Simulation summary

Within r2SCAN+D3(BJ), ZrNb2MoS8 (Pmm2) is found to have a spin polarisation near the Fermi level of 21.20 %, a shear modulus (Hill average) of 26.50 GPa, a Young's modulus (Hill average) of 67.69 GPa, a largest spin moment on one atom of 0.436 μB and a Poisson's ratio (Hill average) of 0.277. Within HISS, GdSnO (P4/nmm) is found to have a spin polarisation near the Fermi level of 6.70 % and a largest spin moment on one atom of 6.933 μB. The (110) surface of CrIr (P4/mmm) (9.3 Å film) was studied in TASK (remark: doubtful: the run may have ended in a false, metastable or unconverged electronic or spin state), where its spin polarisation near the Fermi level equals 55.90 % and its largest spin moment on one atom equals 3.711 μB. Within LDA, ZrVTe4 (P2/m) is found to have a spin polarisation near the Fermi level of 63.96 % and a largest spin moment on one atom of 1.291 μB. Within r²SCAN, the (100) face of ScMn2Al5 (I4/mmm) (thickness t = 5.9 Å) (remark: doubtful) is found to have a spin polarisation near the Fermi level of -4.02 %. Within r²SCAN, the (110) face of Sc5IrIn4 (P4/mmm) (thickness t = 8.9 Å) is found to have a spin polarisation near the Fermi level of 1.59 %. Within rVV10+U, a chlorine atom occupying a fluorine lattice site in Fr2CuF6 (Fm-3m) (sublattice concentration 1/24) is found to have a spin polarisation near the Fermi level of -4.91 %, a net spin moment of the cell of 4.731 μB and a largest spin moment on one atom of 0.620 μB. Within PBEsol, a platinum atom occupying a rhodium lattice site (site 1 of 2) in Ti2CrRh2CoAl2 (P-4m2) (sublattice concentration 1/8) (remark: doubtful: the average over energy may be far from the value at the Fermi level itself, and can even change the other way) is found to have a spin polarisation near the Fermi level of -66.78 %. A (001) thin film of MnGaSn (thickness ≈ 12 Å, Zn substituted for the outermost Sn) was studied in PBEsol (remark: doubtful), where its spin polarisation near the Fermi level equals -3.88 %. FeCoAs4 (P2/m) was studied in r²SCAN, where its spin polarisation near the Fermi level equals 14.29 % and its largest spin moment on one atom equals 0.664 μB. A (111) film of DyAl3 (about 7 Å thick, with La for the outermost Dy) was studied in LDA (remark: doubtful), where its spin polarisation near the Fermi level equals -53.80 %. An ultrathin sheet of Hf2VS4Te2 (C2/m) (number of layers: 2) was studied in LDA, where its spin polarisation near the Fermi level equals 75.48 % and its largest spin moment on one atom equals 1.339 μB.